- orthorhombic GaSrH$_{5}$ in Pnma, no. 62, (001)-oriented surface, terminated by H (out of GaH$_{3}$) over GaH$_{2}$ (out of GaH$_{3}$) and 2 H, from the bulk band edges: HSE06 hybrid DFT ionization potential 6.8 eV
- rhombohedral IrCo$_{3}$Th$_{8}$Se$_{4}$ in R-3m, no. 166: r2SCAN+rVV10 formation energy -1.1 eV/atom
- orthorhombic ZnGeN$_{2}$, O atom occupying a N lattice site, Wyckoff position 4a at (0.1, 0.14, 0.39), chemical potentials set by the host's decomposition phases: r2SCAN with HSE06 band edges formation energy with Fermi level in mid gap 0.18 eV
- La5Ti5O17 in Pnnm, (100) surface, ending in O (out of 5 O) over 4 O (out of 5 O) and O: r2SCAN meta-GGA outer atoms move out from slab middle (O) -0.12 Å